Computed values

* CaAg2SnS4 in I-42m, holes: r2SCAN with spin–orbit coupling Seebeck coefficient at 300 K (doping 1e+18 per cm³) 592 μV/K, Seebeck coefficient at 300 K (doping 1e+19 per cm³) 396 μV/K, Seebeck coefficient at 300 K (doping 1e+20 per cm³) 220 μV/K, Seebeck coefficient at 300 K (doping 1e+21 per cm³) 104 μV/K
* ScAsO3 in R3m: r2SCAN isochoric specific heat at 298 K 0.565 J/(g K)
* BaGa2O4 in Cmc21: r2SCAN (remark: signs depend on the cell's orientation) Pockels coefficient (r42) 1.91 pm/V, Pockels coefficient (r23) 1.86 pm/V, Pockels coefficient (r33) -1.86 pm/V, Pockels coefficient (r13) 0.58 pm/V, Pockels coefficient (r51) 0.54 pm/V
* intermetallic CsGa3 in I-4m2: r2SCAN strongest infrared line 139 cm-1, strongest infrared line's intensity 72.9 km/mol, total infrared intensity 296 km/mol, highest polar longitudinal frequency 249 cm-1